Computed values

the reaction Rh(acac)3* → Rh(acac)2* + acac* on Rh(211) precovered with 5.6 O per nm², 1.78 nm² cell, acac: acetylacetonate by rev-vdW-DF2 (remark: DFT didn't follow the whole path) → Rh-O bond length in the transition state (breaking bond) 2.76 Å, ν‡ (magnitude of the imaginary frequency, fixed slab) 67 cm-1, net Bader charge of the adsorbate at the transition state 0.13 e, ΔE$_{ZPE}$‡ for the forward reaction -0.08 eV